First-principles data

monoclinic Li3Ca2RuO6 [C2/m, #12] was studied in r²SCAN, where its Vzz at the Ca nucleus equals 2.27 ×10²¹ V/m², its ηQ(Ca) equals 0.36, its Ca quadrupolar coupling constant CQ (absolute value) equals 2.24 MHz, its highest NQR transition frequency for Ca equals 0.474 MHz, its Vzz at the Ru nucleus equals 2.15 ×10²¹ V/m² and its ηQ(Ru) equals 0.48.